Computed values

Within r2SCAN, Hf₄ScC₃N₂ (R-3m) is found to have a Re εr at 633 nm wavelength of 5.9 and an imaginary permittivity ε″ at 633 nm of 6.5.
Within r2SCAN, Ta3Mo2Fe (P4/mmm) is found to have a Re εr at 633 nm wavelength of 1.7 and an imaginary permittivity ε″ at 633 nm of 23.
Cu2Zn7 (P-31m) was studied in r2SCAN, where its Re εr at 633 nm wavelength equals -28 and its imaginary permittivity ε″ at 633 nm equals 23.
Within r2SCAN, YRuGe2 (Immm) is found to have a Re εr at 633 nm wavelength of 1.6 and an imaginary permittivity ε″ at 633 nm of 14.
Within r2SCAN, AlZn₂Ni₅ (I4/mmm) is found to have a Re εr at 633 nm wavelength of -10 and an imaginary permittivity ε″ at 633 nm of 16.
HfCo4Ru (F-43m) was studied in r2SCAN, where its Re εr at 633 nm wavelength equals -5.2 and its imaginary permittivity ε″ at 633 nm equals 24.
Y₂PS (R-3m) was studied in r2SCAN, where its Re εr at 633 nm wavelength equals 1.1 and its imaginary permittivity ε″ at 633 nm equals 0.77.
Within r2SCAN, Nb2MnFe3 (P63/mmc) is found to have a Re εr at 633 nm wavelength of -3.2 and an imaginary permittivity ε″ at 633 nm of 32.
SrCa3Pt2 (Pmc21) was studied in r2SCAN, where its Re εr at 633 nm wavelength equals -8.9 and its imaginary permittivity ε″ at 633 nm equals 12.
SrPt2In7 (I4/mmm) was studied in r2SCAN, where its Re εr at 633 nm wavelength equals -9.3 and its imaginary permittivity ε″ at 633 nm equals 20.
YPtZn3 (P21/m) was studied in r2SCAN, where its Re εr at 633 nm wavelength equals -8.6 and its imaginary permittivity ε″ at 633 nm equals 23.
Within r2SCAN, Mg2In5 (C2/c) is found to have a Re εr at 633 nm wavelength of -41 and an imaginary permittivity ε″ at 633 nm of 13.